DFT results

- elementary step Mo(PF3)5* → Mo(PF3)4* + PF3* over the Si termination of hexagonal MoSi2(10-11): harmonic transition-state theory on RPBE//rev-vdW-DF2 lg(k_fwd/s⁻¹) at 200 °C 7.0, lg(k_fwd/s⁻¹) at 300 °C 8.2, lg(k_fwd/s⁻¹) at 400 °C 9.0, lg(k_rev/s⁻¹) at 300 °C, site-normalised, unit coverages 4.8
- *CH3CH2CH2 → *CH3CH2CH + *H over Ru(10-15): harmonic transition-state theory on RPBE//rev-vdW-DF2 lg(k_fwd/s⁻¹) at 200 °C 8.7, lg(k_fwd/s⁻¹) at 300 °C 9.5, lg(k_fwd/s⁻¹) at 400 °C 10.1, lg(k_rev/s⁻¹) at 300 °C, site-normalised, unit coverages 6.8
- *COOH → *CO2 + *H over Ni(111): harmonic transition-state theory on optB88-vdW//rev-vdW-DF2 (remark: the same calculation in rev-vdW-DF2 missed its lab check on barriers) lg(k_fwd/s⁻¹) at 200 °C 5.2, lg(k_fwd/s⁻¹) at 300 °C 6.6, lg(k_fwd/s⁻¹) at 400 °C 7.7, lg(k_rev/s⁻¹) at 300 °C, site-normalised, unit coverages 2.1
- *CHCCHCO → *CCCHCO + *H over Co(0001): harmonic transition-state theory on RPBE//rev-vdW-DF2 lg(k_fwd/s⁻¹) at 200 °C 2.8, lg(k_fwd/s⁻¹) at 300 °C 4.7, lg(k_fwd/s⁻¹) at 400 °C 6.1, lg(k_rev/s⁻¹) at 300 °C, site-normalised, unit coverages 7.3, log10 of the reactive sticking coefficient at 300 °C 0.0
- the reaction Al(dmap)Cl2* → Al(dmap)Cl* + Cl* on Al/Ni-terminated NiAl(110), dmap: 1-dimethylamino-2-propoxide: harmonic transition-state theory on RPBE//rev-vdW-DF2 (remark: an adsorbate has partly split; the saddle has no imaginary mode on a rigid slab) lg(k_fwd/s⁻¹) at 200 °C 11.1, lg(k_fwd/s⁻¹) at 300 °C 11.5, lg(k_fwd/s⁻¹) at 400 °C 11.8
- *CH2OH → *CHOH + *H over Ir(211): harmonic transition-state theory on optB88-vdW//rev-vdW-DF2 (remark: the same calculation in rev-vdW-DF2 missed its lab check on barriers; no saddle, as the path falls straight to the products) lg(k_fwd/s⁻¹) at 200 °C 11.1, lg(k_fwd/s⁻¹) at 300 °C 11.4, lg(k_fwd/s⁻¹) at 400 °C 11.6, lg(k_rev/s⁻¹) at 300 °C, site-normalised, unit coverages 5.8
- reaction Ti(CH3NCH2)(N(CH3)2)3* → Ti(N(CH3)2)3* + CH3NCH2* on Si-terminated C54-TiSi2(111): harmonic transition-state theory on rev-vdW-DF2 (remark: this method missed its lab check on barriers; the surface itself rearranges) lg(k_fwd/s⁻¹) at 200 °C 2.1, lg(k_fwd/s⁻¹) at 300 °C 3.9, lg(k_fwd/s⁻¹) at 400 °C 5.3, lg(k_rev/s⁻¹) at 300 °C, site-normalised, unit coverages -1.1
- reaction Rh(EtCp)(cod)* + O* → Rh(cyclo[C(CHCH3)CHCHCHCH])(cod)* + OH* on Rh(111), cod: 1,5-cyclooctadiene: harmonic transition-state theory on RPBE//rev-vdW-DF2 (remark: the barrier may be too low, as DFT didn't follow the whole path) log10 k_fwd (s⁻¹ per site, unit coverages) at 200 °C 2.0, log10 k_fwd (s⁻¹ per site, unit coverages) at 300 °C 3.8, log10 k_fwd (s⁻¹ per site, unit coverages) at 400 °C 5.2, lg(k_rev/s⁻¹) at 300 °C, site-normalised, unit coverages 2.1
- the reaction Ti(cyclo[CCHCHCHCHCH])* → Ti* + cyclo[CCHCHCHCHCH]* on Si-terminated TiSi(210) (axes b < c < a): harmonic transition-state theory on optB88-vdW//rev-vdW-DF2 (remark: the same calculation in rev-vdW-DF2 missed its lab check on barriers) lg(k_fwd/s⁻¹) at 200 °C -7.7, lg(k_fwd/s⁻¹) at 300 °C -4.0, lg(k_fwd/s⁻¹) at 400 °C -1.3, lg(k_rev/s⁻¹) at 300 °C, site-normalised, unit coverages 10.9
- the reaction MoO(Cp)* → Mo(Cp)* + O* on Mo(110): harmonic transition-state theory on RPBE//rev-vdW-DF2 (remark: the barrier may be too low, as DFT didn't follow the whole path) lg(k_fwd/s⁻¹) at 200 °C 5.5, lg(k_fwd/s⁻¹) at 300 °C 6.7, lg(k_fwd/s⁻¹) at 400 °C 7.6, lg(k_rev/s⁻¹) at 300 °C, site-normalised, unit coverages 5.9
- surface reaction CH3C(N)NCH(CH2)CH2_ads → CH3C(N)NCH(CH)CH2_ads + H_ads on CoAl(110), Al/Co termination: harmonic transition-state theory on optB88-vdW//rev-vdW-DF2 (remark: the same calculation in rev-vdW-DF2 missed its lab check on barriers) lg(k_fwd/s⁻¹) at 200 °C 8.7, lg(k_fwd/s⁻¹) at 300 °C 9.5, lg(k_fwd/s⁻¹) at 400 °C 10.1, lg(k_rev/s⁻¹) at 300 °C, site-normalised, unit coverages 7.5
- I elimination from adsorbed cyclo[CH(SiI)CHCHCHCH] to adsorbed cyclo[CH(Si)CHCHCHCH] plus adsorbed I on the Si-terminated CoSi2(111) surface: harmonic transition-state theory on rev-vdW-DF2 (remark: this method missed its lab check on barriers) lg(k_fwd/s⁻¹) at 200 °C 10.9, lg(k_fwd/s⁻¹) at 300 °C 11.6, lg(k_fwd/s⁻¹) at 400 °C 12.1, lg(k_rev/s⁻¹) at 300 °C, site-normalised, unit coverages 6.8